Simulation summary

When the recoil ejection of GeCl2 from the surface of Cl/Ge(100) at a coverage of 12.5 nm⁻² (substrate initially bare with p(2×2) buckled dimers) (GeCl₂ group with 2 Ge–Ge bonds to the solid and its Ge at 1.46 Å below the outermost atom, launched as a whole along the outward normal, 1.28 nm² surface cell, T = 0 K) is calculated with r²SCAN, the mean length of the Ge-Ge bonds anchoring it to the surface, before the kick is 2.51 Å, the mean r(Ge-Cl) in the group before the kick is 2.15 Å and the total Bader charge of the group before recoil is 0.03 e.